Calculated properties

At the SevenNet-0 (machine-learned potential) level, FeB-type MnB (Pnma) (-0.75% biaxial strain in the (010) plane) shows a strain energy of 0.808 meV per atom and an avg. in-plane stress (+ = tension) of -2.044 GPa.
According to rSCAN, BaSrZr₂O₆ (Imm2, no. 44) (uniaxial strain ε = +1% along [100]) has a strain energy of 0.947 meV per atom and a tension-positive uniaxial stress of 2.316 GPa.
According to GFN1-xTB (tight binding), ZrPt₇ (Fm-3m, no. 225) (uniaxial strain ε = -1.5% along [111]) has a strain energy of 0.541 meV per atom and a tension-positive uniaxial stress of -0.813 GPa.
At the SevenNet-0 (machine-learned potential) level, Ca₄Co₃Ir₃Pb₂ (R-3m, no. 166) (+3% (0001) biaxial strain) shows a strain energy of 15.90 meV per atom and an avg. in-plane stress (+ = tension) of 4.138 GPa.
At the DFT-PBEsol level, AgCuHgSnTe₄ (I-4, no. 82) (uniaxial strain ε = +3% along [100]) shows a strain energy of 2.521 meV per atom and a tension-positive uniaxial stress of 0.882 GPa.
According to DFT-r2SCAN, MgZnTe₂ (Pmn2₁, no. 31) (+3% strain along the [100] axis, no transverse cell relaxation) has a strain energy of 5.984 meV per atom and a tension-positive uniaxial stress of 2.001 GPa.
At the r²SCAN+D3(BJ) level, Li2TeCl6 (P-31m) (+4.5% uniaxial strain along [1-100], other dimensions held) shows a strain energy of 5.804 meV per atom and a tension-positive uniaxial stress of 1.764 GPa.
According to rev-vdW-DF2, SnGeSSe₃ (P3m1, no. 156) (+2.4% (0001) biaxial strain) (remark: doubtful: it relaxed to a cell whose proportions differ from the given one's by over 8%) has a strain energy of 6.166 meV per atom and an avg. in-plane stress (+ = tension) of 1.462 GPa.
At the PET-OMAD-S (machine-learned potential) level, ZnInGaSe₃Te (P1, no. 1) (uniaxial strain ε = -1.2% along [100]) shows a strain energy of 0.409 meV per atom and a tension-positive uniaxial stress of -0.390 GPa.
According to PET-OMAD-S (machine-learned potential), Ti₃VN₄ (Cmmm, no. 65) ((001) in-plane biaxial strain of -2.25%, no out-of-plane cell relaxation) has a strain energy of 18.64 meV per atom and an avg. in-plane stress (+ = tension) of -15.46 GPa.
At the DFT-r2SCAN level, SrCaTi₄O₁₀ (P1, no. 1) (-3% (100) biaxial strain) shows a strain energy of 16.00 meV per atom and an avg. in-plane stress (+ = tension) of -6.579 GPa.
At the PET-OMAD-S (machine-learned potential) level, Ta₅Rh (Cmmm, no. 65) (uniaxial strain ε = +2% along [100]) shows a strain energy of 2.497 meV per atom and a tension-positive uniaxial stress of 2.357 GPa.
At the DFT-HSE06 level, LuSeO₃F (P-1, no. 2) (-0.5% (001) biaxial strain) (remark: doubtful) shows a strain energy of 0.552 meV per atom and an avg. in-plane stress (+ = tension) of -0.873 GPa.
According to HISS, BaCa₂Sn (Cmcm, no. 63) (-0.8% (001) biaxial strain) has a strain energy of 0.734 meV per atom and an avg. in-plane stress (+ = tension) of -0.367 GPa.
At the MEAM (force field) level, Co₂Al₃ (P-3m1, no. 164) (-1% (11-20) biaxial strain) shows a strain energy of 2.580 meV per atom and an avg. in-plane stress (+ = tension) of -3.114 GPa.
At the MACE-MPA-0 (machine-learned potential) level, zinc-blende SiGe (uniaxial strain ε = -3.6% along [001]) shows a strain energy of 6.738 meV per atom and a tension-positive uniaxial stress of -2.653 GPa.